We ran DFT (LDA) on Nd/F co-substituted TiO2 (α-PbO2 type, 8 f.u., 1 Nd replacing Ti and 1 F replacing O) (lowest-energy configuration found, zero stress) (remark: the same calculation in r2SCAN+rVV10 missed its lab check; the rutile cell is partly reconstructed; the α-PbO2-type cell is partly reconstructed; these methods wrongly put other TiO2 phases below rutile; the α-PbO2-type cell's phonons weren't tested) and found that its relative phase energy E − E(rutile) is -83.6 meV per formula unit.